First-principles data

In the lab, GaP (F-43m) shows a zone-centre LO phonon of 402 cm⁻¹ (zincblende, single crystal, 20 K, Raman scattering). zinc-blende GaP in F-43m was studied in r2SCAN, where its highest Γ-point phonon frequency including LO-TO splitting equals 398 cm-1 and its zone-centre longitudinal optic mode frequency equals 398 cm-1.
Within r2SCAN+rVV10, RbClO3 in R3m is found to have a highest Γ-point phonon frequency including LO-TO splitting of 1021 cm-1.
9R-BaRuO3 was studied in r2SCAN+D3 (remark: the same as without the splitting, since it is a metal in r²SCAN+D3), where its highest Γ-point phonon frequency including LO-TO splitting equals 643 cm-1.
Experiment gives SrCl2 (Fm-3m) a zone-centre LO phonon of 243 cm⁻¹ (fluorite). fluorite-type SrCl2 was studied in HSE06+D3, where its highest Γ-point phonon frequency including LO-TO splitting equals 235 cm-1 and its zone-centre longitudinal optic mode frequency equals 235 cm-1.
As measured, AlN (P63mc) has a zone-centre LO phonon of 912 cm⁻¹ (hexagonal, single crystal, E1, infrared spectroscopy). AlN was studied in HSE06+D3, where its highest Γ-point phonon frequency including LO-TO splitting equals 953 cm-1.
V2AlC MAX phase in P63/mmc was studied in revTPSS (remark: the same as without the splitting, since it is a metal in revTPSS), where its highest Γ-point phonon frequency including LO-TO splitting equals 720 cm-1.
Measurements on ZnS (F-43m) find a zone-centre LO phonon of 349 cm⁻¹ (zincblende, 300 K). zinc-blende ZnS in F-43m was studied in r2SCAN+D4, where its highest Γ-point phonon frequency including LO-TO splitting equals 346 cm-1 and its zone-centre longitudinal optic mode frequency equals 346 cm-1.
3R-CuInO2 was studied in revPBE, where its highest Γ-point phonon frequency including LO-TO splitting equals 646 cm-1.
Within revPBE, TmPO4 in I41/amd is found to have a highest Γ-point phonon frequency including LO-TO splitting of 1129 cm-1.
Within B3LYP, KPb2Cl5 in P21/c is found to have a highest Γ-point phonon frequency including LO-TO splitting of 222 cm-1.
Cs2AgBiBr6 in Fm-3m was studied in PBE0, where its highest Γ-point phonon frequency including LO-TO splitting equals 173 cm-1.
Nb3Br8 in R-3m was studied in r2SCAN+D4 (remark: with PBEsol+U's ε∞), where its highest Γ-point phonon frequency including LO-TO splitting equals 306 cm-1.